Formula	Case	Functional	Remark	Quadrupole coupling C_Q of ¹⁷O [MHz]
amorphous InGaZnO4 quenched at 270 K/ps	O atom (bonded to 4 In at 2.13 to 2.35 Å), melt-quench model no. 6, without defects	HSE06 on r2SCAN geometries	such values missed their lab check; a learned potential made the glass	-2.29